alpha-Al2O3 (space group R-3c, No. 167), Zn_Al–Zn_Al complex, most stable geometry for each charge state
functional: r²SCAN
remark: the supercell may bias an open shell's anisotropy; not checked against measurements
lowest principal value of the force dipole tensor at defect charge q = -1, Fermi level at the top of the valence band (positive when it dilates the crystal): 7.4 eV
intermediate principal component of the defect elastic dipole in charge state -1, Fermi energy at the valence-band maximum, positive for a defect that expands the host: 17.1 eV
P_max(q = -1, E_F = E_VBM), largest eigenvalue of the elastic dipole tensor (positive = expansion): 20.7 eV

additional Cl atom in a-Ru70Ta30, in one cell, at the highest saddle of the easiest endless path, with nearby atoms Ru 2.29, Ru 2.37, Ta 2.38, Ta 2.42, Ru 2.48, Ru 2.68, Ta 3.01 Å away, without zero-point energy
functional: r²SCAN
remark: not checked against measurements; for H in metallic glasses such barriers are mostly above the measured ones; a learned potential made the glass
E_a,perm (per atom, vs. Cl2 gas): 2.75 eV
diffusion energy barrier: 2.28 eV

gaseous Ni(CH2CHCH2)Br
functional: ωB97M-V//ωB97X-D3(BJ)
lowest-energy spin multiplicity: 1

CH3 coadsorbed with EtCp on Ir(211) (EtCp preadsorbed at 1.6 nm⁻²), A = 1.82 nm²
functional: rev-vdW-DF2
closest C(ads)–Ir(surf) contact: 2.10 angstrom
closest H(ads)–Ir(surf) contact: 1.88 angstrom
d_max(C-H) within the adsorbate: 1.19 angstrom

TiO2 with an amorphous structure, one N2 molecule, at one cell's bottleneck, in a ring of 7 Ti and 7 O atoms, centred 1.51 Å from the nearest atom of the undisturbed glass, closest contact N to Ti 2.21 Å
functional: r2SCAN+rVV10
remark: not checked against measurements; a learned potential made the glass; bonds of the glass change; a lower path may be missing
permeation activation energy E_P (maximum along the most favorable pathway through the glass, measured from the free gas): 3.67 eV
E_TS − E_min for diffusion (TS: highest point of the easiest path through the glass, min: lowest-energy site): 2.61 eV
zero-point vibrational energy correction to the permeation barrier height: 0.08 eV

orthorhombic MgZnO2 (Pmc2₁) doped with In at 3.12% of the Zn sites, i.e. 6.6×10²⁰ In per cm³, chemically ordered alloy, periodic neutral impurities, r2SCAN lattice of the undoped host, spin-orbit coupling neglected
functional: r²SCAN
remark: not checked against measurements
ε_F − ε_c: 0.697 eV

indium gallium oxide (amorphous, 1 In per 1 Ga), O atom (bonded to 3 Ga; 3.38 Å from the defect) at an O vacancy holding one H (charge +1; as H on metal; the missing O was bonded to 1 In and 2 Ga; nearest metals Ga at 1.9 Å, Ga at 1.9 Å, In at 2.4 Å, In at 3.4 Å and Ga at 3.5 Å)
functional: LAK on r2SCAN geometries
remark: such values missed their lab check; a learned potential made the glass
¹⁷O quadrupolar coupling constant C_Q: 4.55 MHz

hydroxylated wurtzite ZnO(10-10) bearing terminal OH, bridging OH and H2O at 3.0, 3.0 and 3.0 per nm² respectively, surface O atom (bonded to 2 H; accepting an H bond from O, donating an H bond to O, donating an H bond to S; 0.7 Å above the adsorbate-free surface's top heavy atom) beside reacted EtSH (split into C2H5S (on Zn) and H2O (with OH from the slab, with no bond to the surface)), adsorbed at a surface density of 0.75 × 10¹⁴ per cm²
functional: PBEsol ΔSCF on r2SCAN+rVV10 geometries
remark: its lab check passed, but had no case like this; other products may be lower
O 1s BE (vs. E_vac of the adsorbate-free surface, one-point calibration to experiment): 536.75 eV
E_B(O 1s) − E_B(substrate O 1s): 1.70 eV

WSi2 (space group I4/mmm, No. 139), point defect P_i, most favorable site, P coordination: 4 Si + 3 W, host Si off-lattice
functional: r²SCAN
P LVM energy (lowest of 3 modes, fixed host): 44 meV
ħω_2 of P in the frozen host (ω_1 ≤ ω_2 ≤ ω_3): 50 meV
vibrational quantum hν of P in a rigid host (stiffest of three modes): 64 meV

rutile SnO2, clean (110) surface, ordered monolayer of the carboxylic acid C7H6O2 (R-COOH → RCOO* + H*, R = phenyl, H* on a surface anion), areal density 2.33 nm⁻², 1-molecule supercell
functional: rev-vdW-DF2
remark: this kind of calculation missed its lab check; sensitive to the slab's thickness; such changes were mostly too negative
work function shift ΔΦ on coating (vacuum-level step, excluding band bending): -2.47 eV

additional O atom in a-Cu50Zr50, averaged over supercells, half-occupancy condition for the most stable site with an ideal triplet O2 gas
functional: PBEsol on rescaled r2SCAN geometries
remark: not checked against measurements; a site's energy may be too low, if the glass itself settled; a most stable site has a host atom moved to another place, and a lower one may have been missed; a learned potential made the glass
log10 of the gas pressure in bar at 25 °C: -183.1
log10 of the gas pressure in bar at 100 °C: -144.5
log10 of the gas pressure in bar at 400 °C: -76.2

reaction Al(N(CH3)2)Cl2* → Al(N(CH3)2)Cl* + Cl* on Al/Cu-terminated η2-CuAl(001) (axes b < c < a)
functional: r2SCAN+rVV10//rev-vdW-DF2
remark: this method puts whole depositions too far uphill
reaction energy relative to isolated adsorbed species, without coadsorbate interactions: 0.18 eV

zinc blende SiGe, Vac_Si–H_i complex, ordered alloy, total magnetic moment 2 μB for q = -1 and 1 μB for q = -2
functional: HSE
remark: the spin is unsure; such values missed their lab check
reorganisation energy λ for q = -1, starting at the q = -2 equilibrium geometry: 0.16 eV
Huang–Rhys S of the final charge state -1 after a vertical transition at the geometry of charge state -2: 12
effective phonon energy at charge -1, -1/-2 configuration coordinate: 14 meV
reorganisation energy λ for q = -2, starting at the q = -1 equilibrium geometry: 0.15 eV
Huang–Rhys S of the final charge state -2 after a vertical transition at the geometry of charge state -1: 11
effective phonon energy at charge -2, -1/-2 configuration coordinate: 14 meV

the reaction Co(iPr-dad)2* → Co(iPr-dad)* + iPr-dad* on Co/Si-terminated CoSi2(110), iPr-dad: 1,4-diisopropyl-1,4-diazabutadiene
functional: harmonic transition-state theory on rev-vdW-DF2
remark: this method missed its lab check on barriers
log10 k_fwd (s⁻¹) at 200 °C: 5.1
log10 k_fwd (s⁻¹) at 300 °C: 6.2
log10 k_fwd (s⁻¹) at 400 °C: 6.9
log10(k_rev/s⁻¹) at 300 °C, per site at unit coverages: -27.6
log10 of the reactive uptake coefficient per gas-surface collision at T = 300 °C: -0.7

amorphous InGaZnO_x (In/Ga/Zn molar ratio 1/1/2), O atom (neighbours Ga at 1.89 Å (which has 4 O), Zn at 2.01 Å (4 O), Zn at 2.03 Å (5 O), In at 2.12 Å (6 O)), pristine, quenched model 6, 1 eV broadening, energies calibrated against the measured ZnO peak
functional: r2SCAN with a full core hole
remark: not checked against measurements; a learned potential made the glass
oxygen K-edge photoabsorption cross section at peak 1 of 2: 1.15 Mb
σ_peak (O K-edge, 2nd of 2 peaks): 0.50 Mb

substitutional Zn on the Ti site in amorphous Ti42Si8N50, avg. over sites
functional: PBEsol on r2SCAN geometries
remark: not checked against measurements; a learned potential made the glass
substitutional energy with respect to bulk zinc and bulk titanium: 2.86 eV

amorphous In-Ga-Zn oxide (In:Ga:Zn = 2:1:2), O atom (bonded to 2 In, 1 Ga and 1 Zn; 3.19 Å from the defect) at an O vacancy holding one H (charge +1; as H on metal; the missing O was bonded to 1 In, 1 Ga and 1 Zn; nearest metals Ga at 1.9 Å, Zn at 2.2 Å, Zn at 2.7 Å, In at 3.0 Å and Ga at 3.7 Å)
functional: HSE06 on r2SCAN geometries
remark: such values missed their lab check; a learned potential made the glass
¹⁷O quadrupolar coupling constant C_Q: -2.40 MHz

gaseous Pt(CO)2(NH3), name: amminedicarbonylplatinum
functional: binary-encounter-Bethe (BEB) theory on G0W0 levels//ωB97X-D3(BJ)
remark: not checked against measurements
electron-impact ionization rate constant (Maxwellian EEDF, T_e = 2 eV): 9.6e-16 m³/s
electron-impact ionization rate constant (Maxwellian EEDF, T_e = 3 eV): 5.7e-15 m³/s
electron-impact ionization rate constant (Maxwellian EEDF, T_e = 5 eV): 2.9e-14 m³/s
electron-impact ionization rate constant (Maxwellian EEDF, T_e = 10 eV): 1.3e-13 m³/s

splitting of an adsorbed H2 molecule into 2 H adatoms on H-precovered Ru(10-15), initial H coverage 14.8 nm⁻², A = 1.35 nm²
functional: rev-vdW-DF2
remark: this method missed its lab check on clean surfaces' barriers; the layer has a lower arrangement that the search missed
energy of the activated complex relative to the reactant in the gas phase: -0.27 eV
coverage-induced shift of the transition-state energy from its clean-surface value, both relative to the gas phase: 0.23 eV

Ta (space group Im-3m, No. 229), point defect Ar_i, lowest-energy site, Ar coordinated by 6 Ta
functional: r²SCAN
remark: rough, from a coarse k-mesh
defect relaxation volume: 20.8 Å^3

amorphous In-Ga-Zn oxide (In:Ga:Zn = 3:1:2), In atom (neighbours O at 2.16, 2.18, 2.20, 2.20, 2.22 and 2.30 Å; nearest metal In at 3.18 Å; 5.02 Å from the defect) at an O vacancy with one H 3.6 Å away (charge 0; as H on metal; the missing O was bonded to 3 In and 1 Ga; the metals nearest to the vacant site are Zn at 1.7 Å, Ga at 1.8 Å, In at 2.5 Å, Zn at 2.9 Å and Zn at 3.5 Å)
functional: r²SCAN
remark: not checked against measurements; a learned potential made the glass; this method's Ga and In couplings were 30 to 70% too small in two measured radicals; the isotropic part lacks core polarization; this form is never the stable one in HSE06
A_iso(¹¹⁵In): 174 MHz
¹¹⁵In hyperfine coupling tensor principal component (smallest in magnitude): 169 MHz
intermediate-magnitude principal value of the ¹¹⁵In hyperfine tensor: 170 MHz
principal ¹¹⁵In hyperfine coupling constant of greatest magnitude: 184 MHz

beryllium-doped ZrO2 in the polar Pca2_1 phase, Be on 3.12% of cation sites with compensating V_O on 1.56% of O sites, (001) film, equibiaxial strain +2%, one SQS realization (Zr31BeO63), lowest unconstrained path found for polarization switching in 32 f.u.
functional: HSE06 on r2SCAN+rVV10 geometries
remark: not checked against measurements; the path passes a structure below both polar states; the saddle is unconfirmed
polarization switching barrier: 11.3 meV per formula unit

Cu2Al3 (space group P-3m1), free-standing 2.91 nm thick (10-10) film, 25 atomic layers, both faces Al-terminated, 300 K, current along [1-210], by projection on atomic spheres
functional: r²SCAN
fraction of the ballistic conductance carried by surface states (more than 75% of their weight within 5 Å of the surface): 9 %

gallium zinc oxide (amorphous, 1 Ga per 2 Zn), H atom (neighbours Zn at 1.60 Å (which has 3 O), Zn at 1.78 Å (2 O); nearest O at 2.85 and 2.91 Å) at an O vacancy holding two H (charge 0; as two H on metals; the missing O was bonded to 4 Zn; nearest metals Zn at 1.6 Å, Zn at 1.8 Å, Zn at 2.3 Å, Zn at 2.6 Å and Zn at 3.4 Å)
functional: r²SCAN
remark: such values missed their lab check, which had only other elements; a learned potential made the glass
²H quadrupole coupling C_Q (eQV_zz/h): 0.063 MHz
EFG asymmetry parameter η: 0.36

α-cristobalite SiO2(101) with a single-silanol density of 4.9 nm⁻², band of the umbrella of CH3 bonded to Si (3 modes per cell) at the reacting site before the step O-SiMe3* + Si2Cl6 → O-Si(SiCl3)Cl2* + SiMe3Cl (earlier: SiMe3(NMe2) binds at O-H and loses NMe2 as HNMe2; SiCl3 = trichlorosilyl), simulation cell of 1.6 nm²
functional: rev-vdW-DF2
remark: not checked against measurements
IR intensity per cell with the field normal to the surface: 17 km/mol

H_i in the interface region of HfO2 on In-terminated InAs(001), 2.1 Å into the InAs from interface 1, the upper cation-terminated (001) face of InAs against HfO2, bonded to 1 As at charge +1, bonded to 1 In at charge -1
functional: TASK
remark: one site in one model; one charge is only metastable; the same calculation in HSE06 missed its lab check
+1/0 trap level above the InAs valence band edge: 1.15 eV
+1/-1 trap level above the InAs valence band edge: 0.88 eV
0/-1 trap level above the InAs valence band edge: 0.60 eV

diamond cubic Si, Bi_Si–In_Si complex, charge 0, atom: Si with 3 Si at 2.33 Å and 1 In at 2.49 Å, 2.5 Å from the defect
functional: PBEsol ΔSCF on r2SCAN geometries
remark: such values missed their lab check; one k-point can split like atoms by about 0.3 eV; the frozen core may make Si's shifts 10 to 20% too large
ΔE_B(Si 2p) relative to the perfect crystal: -0.43 eV

rupture of the Si–N linkage upon OH⁻ attack on SiF3–N(SiH3)2 (a molecular model of silicon nitride) in aqueous media, associative pathway, 4 additional explicit waters, etchant concentration 1 mol/L
functional: LC-ωPBE-D3(BJ)/SMD//B3LYP-D4
remark: this method missed its lab check
free energy of the pre-reaction complex with respect to the isolated reactants at 25 °C: 35.9 kJ/mol
ΔG(separated reactants → TS2) at 25 °C with 2 H transfers in TS2: 1.6 kJ/mol
Gibbs free energy change from the separated reactants to the second intermediate, an adduct, at 25 °C: -80.9 kJ/mol
free-energy change from the separated reactants to the third transition state at 25 °C (breaking of the Si-N bond and transfer of 2 H): -4.2 kJ/mol
free energy of the product complex with respect to the isolated reactants at 25 °C: -94.5 kJ/mol

[Ba(C2H3O2)(H2O)8]⁺(aq), tricapped trigonal prismatic, singlet, ligand bound by 1 carboxyl O; ligand, in any protonation state: acetate
functional: B3LYP-D4/C-PCM with no outer waters
maximum harmonic frequency ω_max: 3851 1/cm

zinc blende GaAs, Zn_Ga–Vac_As complex, charge -1, spin 1/2, about Cs symmetry, nucleus: Zn with 3 As at 2.39 to 2.40 Å, part of the defect, 4.12 Å from the atom with the most spin
functional: PBEsol on HSE06 geometries
remark: this charge is never the stable one; the isotropic part lacks core polarization
⁶⁷Zn isotropic hyperfine interaction A_iso: 0.01 MHz
b(⁶⁷Zn) (hyperfine convention A∥ = a + 2b): 0.07 MHz

cation–anion codoped Pca2₁ ZrO2 (V on 6.25% of cation sites, N on 3.12% of anion sites), cell relaxed to zero stress, single Zr30V2O62N2 SQS, lowest-energy polarization inversion path found with no imposed uniformity, 32 f.u.
functional: r2SCAN+rVV10
average volume per cation in the transition-state structure: 33.95 Å^3
calculated band gap (at the transition state): 2.62 eV

ZnInGaO4 (space group R3m, No. 160), point defect Ba_In, ordered approximant, net defect charge -1 e, 1×10²⁶ defects/m³, e-ph scattering omitted
functional: PBEsol (partly with r2SCAN force constants) + T-matrix and Boltzmann transport
remark: the same calculation in r2SCAN missed its lab check on dopants that give free carriers; the real, disordered material conducts heat much less well
mean rate of pure mass-difference scattering of phonons by defects at 0.5 THz: 0.00068 ns⁻¹
mean rate of pure mass-difference scattering of phonons by defects at 1 THz: 0.011 ns⁻¹
mean rate of pure mass-difference scattering of phonons by defects at 1.5 THz: 0.068 ns⁻¹
mean rate of pure mass-difference scattering of phonons by defects at 2 THz: 0.31 ns⁻¹
mean rate of pure mass-difference scattering of phonons by defects at 3 THz: 3.3 ns⁻¹
mean rate of pure mass-difference scattering of phonons by defects at 4 THz: 4.5 ns⁻¹